Simulation summary

Formula, Space group, Theory, Result
β-Pb3(PO4)2, R-3m, r²SCAN+rVV10, field gradient Vzz (P) -0.053 ×10²¹ V/m²; field gradient's asymmetry (P) 0.00
Zr2Ni17, "R-3m, No. 166", r2SCAN meta-GGA, field gradient Vzz (Zr) 3.87 ×10²¹ V/m²; field gradient's asymmetry (Zr) 0.00; quadrupole coupling size (Zr) 16.5 MHz; highest NQR line (Zr) 4.94 MHz
Zn2(O2)F4, "C2/m, No. 12", r²SCAN+rVV10, field gradient Vzz (Zn) 3.81 ×10²¹ V/m²; field gradient's asymmetry (Zn) 0.02; quadrupole coupling size (Zn) 11.3 MHz; highest NQR line (Zn) 3.38 MHz; field gradient Vzz (O) 14.3 ×10²¹ V/m²; field gradient's asymmetry (O) 0.00
Gd2GeB2O8, Pbcn, r2SCAN meta-GGA, field gradient Vzz (Gd) 21.2 ×10²¹ V/m²; field gradient's asymmetry (Gd) 0.48; quadrupole coupling size (Gd) 652 MHz; highest NQR line (Gd) 338 MHz; field gradient Vzz (Ge) -5.75 ×10²¹ V/m²; field gradient's asymmetry (Ge) 0.37
NbIrGe, "Pnma, No. 62", r2SCAN meta-GGA, field gradient Vzz (Nb) -5.40 ×10²¹ V/m²; field gradient's asymmetry (Nb) 0.42; quadrupole coupling size (Nb) 41.8 MHz; highest NQR line (Nb) 6.87 MHz; field gradient Vzz (Ge) 1.46 ×10²¹ V/m²; field gradient's asymmetry (Ge) 0.87
Pd2PtGa8, "C2/m, No. 12", r2SCAN meta-GGA, field gradient Vzz (Pd) -2.21 ×10²¹ V/m²; field gradient's asymmetry (Pd) 0.84; quadrupole coupling size (Pd) 35.3 MHz; highest NQR line (Pd) 9.59 MHz
Sr2Pd3Ge5, "Ibam, No. 72", r2SCAN meta-GGA, field gradient Vzz (Sr) 1.45 ×10²¹ V/m²; field gradient's asymmetry (Sr) 0.73; quadrupole coupling size (Sr) 10.7 MHz; highest NQR line (Sr) 1.71 MHz
La8PdAl2, "C2/m, No. 12", r2SCAN meta-GGA, field gradient Vzz (Pd) -3.71 ×10²¹ V/m²; field gradient's asymmetry (Pd) 0.50; quadrupole coupling size (Pd) 59.2 MHz; highest NQR line (Pd) 17.0 MHz; field gradient Vzz (Al) -1.24 ×10²¹ V/m²; field gradient's asymmetry (Al) 0.55
Ba5Pd2Ga, "I4/mcm, No. 140", r2SCAN meta-GGA, field gradient Vzz (Pd) -6.78 ×10²¹ V/m²; field gradient's asymmetry (Pd) 0.32; quadrupole coupling size (Pd) 108 MHz; highest NQR line (Pd) 31.8 MHz; field gradient Vzz (Ga) -1.06 ×10²¹ V/m²; field gradient's asymmetry (Ga) 0.00
Ti3PdZn2, "P4mm, No. 99", r2SCAN meta-GGA, field gradient Vzz (Pd) -3.09 ×10²¹ V/m²; field gradient's asymmetry (Pd) 0.00; quadrupole coupling size (Pd) 49.3 MHz; highest NQR line (Pd) 14.8 MHz
IrPdSb6, "C2/m, No. 12", r²SCAN+rVV10, field gradient Vzz (Pd) -1.45 ×10²¹ V/m²; field gradient's asymmetry (Pd) 0.50; quadrupole coupling size (Pd) 23.1 MHz; highest NQR line (Pd) 6.64 MHz
Ba2ThS4, Pbam, r²SCAN+rVV10, field gradient Vzz (Ba) -7.27 ×10²¹ V/m²; field gradient's asymmetry (Ba) 0.70; quadrupole coupling size (Ba) 41.5 MHz; highest NQR line (Ba) 22.4 MHz; field gradient Vzz (Th) 27.1 ×10²¹ V/m²; field gradient's asymmetry (Th) 0.66